DFT results

According to PBE0@PBE, the neutral tungsten vacancy (next to 3 S and 3 Se) in a sheet of W2SnS4Se2 (supercell size: 27 atoms) (remark: doubtful) has a conduction band minimum below the vacuum level of 4.59 eV.

According to PBEsol+D3(BJ), neutral zinc on the tellurium site (site 6 of 7) in CdZn7SeTe7 (Pm) (supercell size: 32 atoms) has a calculated E_gap (HOMO-LUMO) of 0.000 eV.

According to HISS, a thin (101)-oriented layer of LaSc5Zn4 (approximately 10 Å thick, indexed in the ordered unit cell, with Zr on the outermost Sc sites) has a density of states within about 0.2 eV of the Fermi energy of 0.555 states/eV per atom.

According to DFT (LDA), neutral antimony on the gallium site (site 2 of 4) in Ga4AlAsSb4 (Cm) (relative to the pure elements, supercell of 30 atoms) (remark: doubtful: it includes the strain energy of another functional's geometry) has an E_f of 1.65 eV.